Calculated properties

PET-OMAD-S (machine-learned potential) predicts that gold at the silver position (Au_Ag) in AgMg2Pd (space group Cmmm, No. 65) ((110)-oriented, in-plane biaxial strain of +1.2%, 1 of 8 sites doped) has a substitution energy of -0.74 eV.

LDA predicts that Zr substituting for Ta in TaMo4 (space group I4/m) (1 in 5) (remark: doubtful) has a substitution energy of 0.38 eV.

PBEsol predicts that carbon at the germanium position (C_Ge) (next to 2 Ge and 2 Si) in ordered Si0.5Ge0.5 (space group I-4m2, No. 119) ((001)-oriented, in-plane biaxial strain of -0.8%, 1 of 15 sites doped) has a substitution energy of 1.44 eV.

PBE gives P substituting for Sn in Sn3SiC4 (space group P-43m) (1 in 12) (remark: doubtful) a substitution energy of 0.35 eV.

MS2 gives antimony at the silicon position (Sb_Si) (site 2 of 2) in 4H-CSi (on 1 of 16 sublattice sites) (remark: doubtful: it includes the strain energy of another functional's geometry) a substitution energy of 4.89 eV.

PBEsol gives mercury at the aluminum position (Hg_Al) in ordered In0.5Al0.5N (space group I-42d, No. 122) (on 1 of 10 sublattice sites) a substitution energy of 6.73 eV.

MACE-MPA-0+D3(BJ) (machine-learned potential) gives germanium at the aluminum position (Ge_Al) (site 3 of 4) in kyanite (Al2O5Si) (on 1 of 8 sublattice sites) a substitution energy of 4.85 eV.

AM05 gives titanium at the tantalum position (Ti_Ta) in AlO4Ta (space group Cmmm, No. 65) (on 1 of 4 sublattice sites) (remark: doubtful: it includes the strain energy of another functional's geometry) a substitution energy of 1.34 eV.

PET-OMAD-S (machine-learned potential) predicts that zinc at the aluminum position (Zn_Al) in Al2Si2Sr (space group P-3m1, No. 164) (on 1 of 12 sublattice sites) has a substitution energy of 0.43 eV.

rVV10 gives gallium at the copper position (Ga_Cu) in CuO4Sn3 (space group P4mm, No. 99) (on 1 of 4 sublattice sites) a substitution energy of -1.43 eV.

rev-vdW-DF2 gives barium at the cesium position (Ba_Cs) in NaCl-type CsF (on 1 of 16 sublattice sites) (remark: doubtful: it includes the strain energy of another functional's geometry) a substitution energy of 0.27 eV.

SevenNet-0+D3(BJ) (machine-learned potential) gives lead at the aluminum position (Pb_Al) in ordered In0.5Al0.5Sb (space group R3m, No. 160) (on 1 of 7 sublattice sites) a substitution energy of 0.51 eV.

MACE-MPA-0 (machine-learned potential) gives arsenic at the germanium position (As_Ge) in C5GeSi6 (space group P1, No. 1) (on 1 of 4 sublattice sites) a substitution energy of -0.87 eV.

PBEsol gives Zn substituting for Ag in Cu3AgI4 (space group P-43m) (1 in 4) a substitution energy of 1.04 eV.

r2SCAN predicts that titanium at the chromium position (Ti_Cr) in Cr2CuSe4 (space group I4_1/amd, No. 141) (on 1 of 8 sublattice sites) (remark: doubtful: it includes the strain energy of another functional's geometry) has a substitution energy of -1.53 eV.

PBE gives chlorine at the sulfur position (Cl_S) in ordered CdS0.5Se0.5 (space group P3m1, No. 156) (on 1 of 9 sublattice sites) a substitution energy of 0.28 eV.

PET-OMat-S+D3(BJ) (machine-learned potential) predicts that nitrogen at the arsenic position (N_As) in AsIn (space group P3m1, No. 156) (on 1 of 18 sublattice sites) has a substitution energy of 1.10 eV.

PBEsol predicts that fluorine at the oxygen position (F_O) (next to 1 Pt and 2 Ru) in O4PtRu (space group Cmmm, No. 65) (on 1 of 16 sublattice sites) has a substitution energy of 0.01 eV.

SevenNet-l3i5 (machine-learned potential) predicts that P substituting for C (site 4 of 4) in ZrTa6C7 (space group C2/m) (1 in 21) has a substitution energy of 0.51 eV.

SevenNet-0+D3(BJ) (machine-learned potential) predicts that chlorine at the sulfur position (Cl_S) (site 3 of 5) in ordered CdS0.625Se0.375 (space group P3m1, No. 156) (on 1 of 15 sublattice sites) has a substitution energy of -0.45 eV.

PET-OMat-S (machine-learned potential) gives antimony at the tellurium position (Sb_Te) in a sheet of GaTe (on 1 of 18 sublattice sites) a substitution energy of 1.02 eV.

MACE-MPA-0 (machine-learned potential) predicts that iodine at the tellurium position (I_Te) (site 1 of 2) in ordered SnS0.5Se0.5Te (space group P3m1, No. 156) (on 1 of 8 sublattice sites) (remark: doubtful: it includes the strain energy of another functional's geometry) has a substitution energy of -0.54 eV.

PBE predicts that tellurium at the arsenic position (Te_As) (next to 4 Ga) in AlAs2Ga2P (space group P3m1, No. 156) (on 1 of 8 sublattice sites) (remark: doubtful) has a substitution energy of 0.92 eV.

LDA gives bismuth at the yttrium position (Bi_Y) in NaS2Y (space group R-3m, No. 166) (on 1 of 7 sublattice sites) (remark: doubtful: it includes the strain energy of another functional's geometry) a substitution energy of 4.63 eV.

PBE gives silicon at the aluminum position (Si_Al) (site 3 of 3) in ordered In0.5Al0.5P0.5Sb0.5 (space group P1, No. 1) (on 1 of 6 sublattice sites) (remark: doubtful) a substitution energy of 1.53 eV.

PBEsol gives oxygen at the carbon position (O_C) in CTaW (space group P3m1, No. 156) (on 1 of 9 sublattice sites) a substitution energy of -0.11 eV.

PBE gives antimony at the silicon position (Sb_Si) in ordered Ge0.75Si0.25O2 (space group Cmmm, No. 65) (on 1 of 4 sublattice sites) (remark: doubtful) a substitution energy of 5.61 eV.

r²SCAN+rVV10 gives silicon at the nitrogen position (Si_N) (site 3 of 3) in InN6Sc5 (space group P-3m1, No. 164) (on 1 of 18 sublattice sites) (remark: doubtful: it includes the strain energy of another functional's geometry) a substitution energy of 7.38 eV.

SevenNet-0 (machine-learned potential) predicts that nitrogen at the oxygen position (N_O) in α-AlLiO2 (-0.75% biaxial strain in the (0001) plane (cubic {111}), 1 in 14 substituted) has a substitution energy of 5.49 eV.

PBE predicts that antimony at the arsenic position (Sb_As) (next to 4 Ga) in ordered In0.25Ga0.5Al0.25As (space group R3m, No. 160) (on 1 of 16 sublattice sites) has a substitution energy of 0.49 eV.

PBEsol gives phosphorus at the germanium position (P_Ge) in CGe3Si4 (space group P-43m, No. 215) (on 1 of 12 sublattice sites) a substitution energy of -0.38 eV.

MACE-MPA-0+D3(BJ) (machine-learned potential) gives tin at the gallium position (Sn_Ga) in ordered CuGa0.5Al0.5O2 (space group P-3m1, No. 164) (on 1 of 4 sublattice sites) a substitution energy of 1.77 eV.